First-principles data

- amorphous gallium zinc oxide with an atomic Ga:Zn ratio of 2:1, O atom (bonded to 3 Ga; 3.61 Å from the defect) at interstitial H (charge -1; as a hydroxyl; nearest metals Ga at 2.4 Å, Zn at 2.5 Å, Zn at 2.6 Å, Zn at 2.6 Å and Ga at 2.7 Å): LAK on r2SCAN geometries (remark: such values missed their lab check; a learned potential made the glass; metals trap two of the electrons; includes a lasting rearrangement of the glass) oxygen-17 quadrupolar coupling C_Q 5.75 MHz
- monoclinic Ga2O3, complex of an O vacancy and substitutional Ca on the Ga site, charge +2, spin 1/2, on the Ga site with 4 O at a mean 1.84 Å and the O site with 3 Ga at a mean 1.91 Å, about C1 symmetry, nucleus: Ca with 5 O at 2.10 to 2.71 Å, part of the defect, 2.34 Å from the atom with the most spin: r2SCAN on HSE06 geometries (remark: the isotropic part lacks core polarization) A_iso(⁴³Ca) 3.28 MHz, anisotropic ⁴³Ca hyperfine constant b (A∥ = a + 2b) -0.14 MHz